- CdHg3Zn2Se6 (space group P3m1): r2SCAN meta-GGA heat of formation -0.51 eV per atom
- SrLa (space group P-6m2, #187): DFT-LDA heat of formation 0.17 eV per atom
- Rb2TaSI5 (space group I4mm): HSE06 hybrid DFT heat of formation -1.17 eV per atom
- Zr6ScGa2C3 (space group C2/m): BEEF-vdW heat of formation -0.61 eV per atom
- Sr<sub>2</sub>PtO<sub>4</sub> (space group Cmmm, #65): r²SCAN+D3(BJ) heat of formation -2.08 eV per atom
- AgCu (space group Pm-3m): vdW-DF-cx heat of formation 0.12 eV per atom
- In<sub>4</sub>AlGaN<sub>6</sub> (space group Pm, #6): WC (remark: doubtful: it includes the strain energy of another functional's geometry) heat of formation -0.30 eV per atom
- RbLiTe (space group P-6m2, #187): RPA@r²SCAN (remark: doubtful: it includes the strain energy of another functional's geometry) heat of formation -1.22 eV per atom
- HfVS<sub>2</sub>Se<sub>2</sub> (space group C2/m, #12): HSE06 hybrid DFT (remark: doubtful: it includes the strain energy of another functional's geometry) heat of formation -1.25 eV per atom
- TiNH (space group F-43m, #216): MACE-MPA-0 (machine-learned potential) heat of formation -1.05 eV per atom
- Co6ZnGaPb4 (space group P6/mmm): AM05 (remark: doubtful: it includes the strain energy of another functional's geometry) heat of formation 0.27 eV per atom
- CaInGe (space group C2/m, #12): SevenNet-0 (machine-learned potential) heat of formation -0.46 eV per atom